tetragonal Lu₂TaNbO₈ [I4̄, no. 82]
functional: MACE-MPA-0+D3(BJ) (machine-learned potential)
remark: doubtful: the cell and its end members may not have kept one structure
energy of mixing from LuNbO4 and LuTaO4 in the I41/a structure: -0.175 meV/atom

Y2Sc2AlN5 [Immm]
functional: DFT (r2SCAN)
volume: 12.3 Å³ per atom

orthorhombic Al₅N₂As₃ [Imm2, no. 44]
functional: LAK
density of states within about 0.2 eV of the Fermi level: 0.024 states/eV per atom

trigonal Pb₄SiGe₃ [P3m1, no. 156], lattice parameters set to Sn₄SiGe₃ values
functional: DFT (r2SCAN)
computed band gap: 0.00 eV

tetragonal Ni₂CrS₄ [I4̄2m, no. 121]
functional: rVV10
formation energy: -0.58 eV per atom

rhombohedral Ru₂GeO [R3m, no. 160]
functional: DFT (r2SCAN)
density of states within about 0.2 eV of the Fermi level: 0.753 states/eV per atom
mean Fermi velocity: 2.758 10⁵ m/s

orthorhombic BaLaAgS₃ [Cmcm, no. 63]
functional: DFT (PBEsol)
transverse speed of sound in a polycrystal: 1.650 km/s
elastic Debye temperature: 189.0 K

2H-tantalum diselenide [P6₃/mmc, no. 194], uniaxial [11̄00] strain of -1.6%
functional: HSE06+D3(BJ)
lowest optical phonon at the zone centre (negative if imaginary): 20.95 cm⁻¹